DFT results

Compound  Space group  Functional  Result
cubic F6 Lu1 Na1 Tl2  Fm-3m  DFT (r2SCAN)  ΔHf -3.11 eV/atom
rhombohedral C8 Nb9 S2  R-3m  DFT (PBE)  volume 13.2 Å^3/atom
tetragonal Br3 Cs1 In1  I4/m  DD-r2SCANH with spin-orbit coupling  difference between the lowest direct and fundamental band gaps (E_dir − Eg) in DD-r2SCANH 0.68 eV
monoclinic C2 Fe1 K1 N2  C2/m  DFT (r2SCAN)  crystallographic density Dx 2.52 g/cm³; E_compound − E_competing phases 387 meV/atom; E_coh per atom 4.96 eV/atom